crystal, case, theory, ⁶⁹Ga nuclear quadrupole coupling eQV_zz/h [MHz], atomic spin population (Voronoi partitioning) [electrons]
GaN (gallium nitride), "Fe_Ga-S_N complex, charge 0, spin 2, about Cs symmetry, nucleus: Ga with 4 N at 1.95 to 1.96 Å, 4.76 Å from the atom with the most spin", DD-PBE0 on HSE06 geometries, 2.21, 0.006
monoclinic Ga2O3, "Be_Ga-In_Ga complex, charge 0, spin 1/2, on the Ga site with 4 O at a mean 1.84 Å and the Ga site with 6 O at a mean 2.00 Å, about C1 symmetry, nucleus: Ga with 4 O at 1.83 to 1.87 Å, 3.15 Å from the atom with the most spin", DD-PBE0 on HSE06 geometries, 21.5, -0.001